Q: What does r2SCAN give for S on the I site (S(I)) in CsH2I [#59] (1 out of 8)?
A: The cell parameter a is 5.427 angstrom, the lattice constant b is 5.616 angstrom, the c-axis lattice parameter is 8.152 angstrom, the average nearest-neighbor distance at the 2-coordinate dopant site is 2.646 angstrom and the ΔV_atom/V_atom is -1.793 %.

Q: What does r2SCAN give for Pd on the In site (Pd(In)) in Ba2InReO6 [#225] (1 out of 4)?
A: The cell parameter a is 8.280 angstrom, the average nearest-neighbor distance at the 6-coordinate dopant site is 2.352 angstrom and the ΔV_atom/V_atom is 1.268 %.

Task: estimate the r2SCAN result for Ge on the As site (Ge(As)) in Ag2ZnAsS4 [#82] (1 out of 4).
Answer: cell parameter a 5.804 angstrom, c-axis lattice parameter 10.47 angstrom, average nearest-neighbor distance at the 4-coordinate dopant site 2.242 angstrom and ΔV_atom/V_atom -0.871 %

Task: estimate the r2SCAN result for Zr6FeSi2 [P31m].
Answer: cell parameter a 7.531 angstrom and c-axis lattice parameter 3.513 angstrom

Task: estimate the r2SCAN result for Au on the Hf site (Au(Hf)) in HfWSi [#62] (1 out of 8).
Answer: cell parameter a 6.932 angstrom, lattice constant b 3.472 angstrom, c-axis lattice parameter 8.194 angstrom, average nearest-neighbor distance at the 9-coordinate dopant site 2.853 angstrom and ΔV_atom/V_atom -0.034 %

Q: What does HSE06 give for BaSrZnBi2 [#36]?
A: The cell parameter a is 4.857 angstrom, the lattice constant b is 18.54 angstrom, the c-axis lattice parameter is 7.970 angstrom, the mass density is 6.555 g/cc, the average nearest-neighbour interatomic distance is 3.107 angstrom and the average nearest-neighbor distance around Ba (CN = 5) is 3.552 angstrom.

Q: What does r2SCAN give for Mg on the Au site (Mg(Au)) in Ra2AuInO4 [#123] (1 out of 4)?
A: The cell parameter a is 4.240 angstrom, the c-axis lattice parameter is 8.577 angstrom and the ΔV_atom/V_atom is 0.654 %.

Q: What does r2SCAN give for Mg2Pd5Al [#55]?
A: The cell parameter a is 5.442 angstrom, the lattice constant b is 10.62 angstrom and the c-axis lattice parameter is 4.124 angstrom.

Q: What does PBEsol give for Nb on the Ti site (Nb(Ti)) in Ti4Ir7Si6 [#229] (1 out of 8)?
A: The cell parameter a is 7.859 angstrom, the average nearest-neighbor distance at the 12-coordinate dopant site is 2.810 angstrom and the ΔV_atom/V_atom is 0.336 %.

Task: estimate the r2SCAN result for Tl on the In site (Tl(In)) in Sr2Pt4Zn3In [#115] (1 out of 4).
Answer: cell parameter a 4.306 angstrom, c-axis lattice parameter 10.94 angstrom, average nearest-neighbor distance at the 4-coordinate dopant site 2.717 angstrom and ΔV_atom/V_atom 0.346 %

Task: estimate the r2SCAN result for Sb on the Te site (Sb(Te)) in CuGa2Te4 [#111] (1 out of 16).
Answer: cell parameter a 5.723 angstrom, c-axis lattice parameter 6.297 angstrom, average nearest-neighbor distance at the 3-coordinate dopant site 2.630 angstrom and ΔV_atom/V_atom -0.243 %

Task: estimate the r2SCAN result for Sn on the Ga site (Sn(Ga)) in WRu2Ga [#123] (1 out of 8).
Answer: cell parameter a 2.981 angstrom, c-axis lattice parameter 6.411 angstrom, average nearest-neighbor distance at the 8-coordinate dopant site 2.641 angstrom and ΔV_atom/V_atom 1.305 %

Q: What does r2SCAN give for a two-dimensional crystal of BiSbTe3?
A: The cell parameter a is 4.344 angstrom, the lattice constant b is 7.544 angstrom and the thickness between the outermost atoms is 7.483 angstrom.

Q: What does r2SCAN give for In substituting for Pb (6-fold site) in Pb2STe [Pmc21] (1 in 16)?
A: The cell parameter a is 4.293 angstrom, the lattice constant b is 7.489 angstrom, the c-axis lattice parameter is 8.195 angstrom and the ΔV_atom/V_atom is 0.145 %.

Q: What does PBEsol give for Gd on the Ti site (Gd(Ti)) in antiferrodistortive SrTiO3 (1 out of 8)?
A: The cell parameter a is 5.538 angstrom, the c-axis lattice parameter is 7.964 angstrom, the average nearest-neighbor distance at the 6-coordinate dopant site is 2.151 angstrom and the ΔV_atom/V_atom is 3.888 %.

Q: What does r2SCAN give for Si on the N site (Si(N)) (site 3 of 7) in Y3Sc4N7 [#44] (1 out of 14)?
A: The cell parameter a is 3.349 angstrom, the lattice constant b is 4.768 angstrom, the c-axis lattice parameter is 23.54 angstrom, the average nearest-neighbor distance at the 6-coordinate dopant site is 2.535 angstrom and the ΔV_atom/V_atom is 4.679 %.

Q: What does PBEsol give for Ta substituting for W in WO3 [P212121] (1 in 8)?
A: The cell parameter a is 5.394 angstrom, the lattice constant b is 5.395 angstrom, the c-axis lattice parameter is 7.700 angstrom, the average nearest-neighbor distance at the 6-coordinate dopant site is 1.972 angstrom and the ΔV_atom/V_atom is 2.684 %.

Task: estimate the r2SCAN result for Hf2NiSi3 [#69].
Answer: cell parameter a 7.255 angstrom, lattice constant b 7.670 angstrom and c-axis lattice parameter 13.27 angstrom

Task: estimate the r2SCAN result for ordered Ga0.8Al0.2As0.4Sb0.6 [#8].
Answer: cell parameter a 13.94 angstrom, lattice constant b 4.210 angstrom and c-axis lattice parameter 10.32 angstrom

Task: estimate the r2SCAN result for Ge on the Sb site (Ge(Sb)) (site 1 of 2) in B5P2AsSb2 [#44] (1 out of 10).
Answer: cell parameter a 3.418 angstrom, lattice constant b 3.415 angstrom, c-axis lattice parameter 24.48 angstrom, average nearest-neighbor distance at the 4-coordinate dopant site 2.088 angstrom and ΔV_atom/V_atom -1.185 %

Q: What does r2SCAN give for Zn substituting for Cd (site 3 of 4) in Cd2SeTe [Cm] (1 in 16)?
A: The cell parameter a is 16.52 angstrom, the lattice constant b is 4.469 angstrom, the c-axis lattice parameter is 7.720 angstrom, the average nearest-neighbor distance at the 4-coordinate dopant site is 2.597 angstrom and the ΔV_atom/V_atom is -1.315 %.

Task: estimate the PBEsol result for Ba2SrPd4Sn3 [P-4m2].
Answer: cell parameter a 4.744 angstrom and c-axis lattice parameter 11.12 angstrom

Q: What does r2SCAN give for Cu2GeSe3 [P31m]?
A: The cell parameter a is 6.829 angstrom and the c-axis lattice parameter is 6.478 angstrom.

Task: estimate the PBEsol result for Ti substituting for Al in V3Al [Pm-3n] (1 in 8).
Answer: cell parameter a 4.756 angstrom, average nearest-neighbor distance at the 12-coordinate dopant site 2.668 angstrom and ΔV_atom/V_atom 0.233 %